## LaC6N9 in Cmcm, orthorhombic
r²SCAN results
effective mass of electrons: 1.40 m_e

## SnNpBr6 in C2/m, monoclinic
r²SCAN+rVV10 results
effective mass of electrons: 9.20 m_e

## Mo3InLiK2O12 in P21, monoclinic
r²SCAN results
effective mass of electrons: 2.30 m_e

## CrLi4O5 in C2/c, monoclinic
r²SCAN results
effective mass of electrons: 7.90 m_e

## Cd2OS in Cm
r²SCAN results
effective mass of electrons: 0.12 m_e

## CrSrSeO6 in C2, monoclinic
r²SCAN results
effective mass of electrons: 23.00 m_e

## B3N3H6Cl6 in Pnma, orthorhombic
r²SCAN+rVV10 results
effective mass of electrons: 0.96 m_e

## PaNaCsS3 in P21/m, monoclinic
r²SCAN+rVV10 results
effective mass of electrons: 9.90 m_e

## Cs2TlSn2Br7 in I4/mmm
r²SCAN+rVV10 results
effective mass of electrons: 0.27 m_e

## ZnMgSrF6 in P-31c, trigonal
r²SCAN results
effective mass of electrons: 0.56 m_e

## Ni5Mg3O8 in R-3m, rhombohedral
r²SCAN+U results
effective mass of electrons: 1.70 m_e

## C10H6Te2 in P-1, triclinic
r²SCAN+rVV10 results
effective mass of electrons: 2.10 m_e

## Sr3P2F in C2/c, monoclinic
r²SCAN+rVV10 results
effective mass of electrons: 1.40 m_e

## SrAuO2 in C2/m
r²SCAN results
effective mass of electrons: 0.64 m_e

## NbAlCaO5 in C2/c, monoclinic
r²SCAN results
effective mass of electrons: 1.40 m_e

## calcium sulfite hemihydrate (Ca2(SO3)2·H2O)
r²SCAN results
effective mass of electrons: 3.00 m_e

## BrF5 in Cmc21, orthorhombic
r²SCAN+rVV10 results
effective mass of electrons: 3.20 m_e

## MgSrCs2As2 in P-4m2, tetragonal
r²SCAN+rVV10 results
effective mass of electrons: 0.22 m_e

## TiNiK2S4 in C2/c, monoclinic
r²SCAN+rVV10 results
effective mass of electrons: 28.00 m_e

## TaHTe2 in R3m, rhombohedral
r²SCAN+rVV10 results
effective mass of electrons: 0.47 m_e

## NiMn3Cr2P6O24 in P1, triclinic
r²SCAN+U results
effective mass of electrons: 12.00 m_e

## C14H12CdO8S in P2/c, monoclinic
r²SCAN+rVV10 results
effective mass of electrons: 6.00 m_e

## C13H13ClN2O in P-1
r²SCAN+rVV10 results
effective mass of electrons: 3.50 m_e

## K2CeNpTe4 in P2/m
r²SCAN+rVV10 results
effective mass of electrons: 24.00 m_e

## sodalite-type Li4Be3P3O12Br
r²SCAN results
effective mass of electrons: 0.54 m_e

## Pu2KCl7 in Cmmm, orthorhombic
r²SCAN+rVV10 results
effective mass of electrons: 8.80 m_e

## Nd2O2Se in P-3m1, trigonal
r²SCAN results
effective mass of electrons: 0.63 m_e

## KSrPmBr6 in P-31c
r²SCAN+rVV10 results
effective mass of electrons: 4.00 m_e

## Mg2Cs3Cl7 in I4/mmm, tetragonal
r²SCAN+rVV10 results
effective mass of electrons: 0.46 m_e

## C24H38N8O8 in P-1, triclinic
r²SCAN+rVV10 results
effective mass of electrons: 15.00 m_e

## NpCdI6 in P-31m, trigonal
r²SCAN+rVV10 results
effective mass of electrons: 8.90 m_e

## K2UTiTe4 in P2/m
r²SCAN+rVV10 results
effective mass of electrons: 0.83 m_e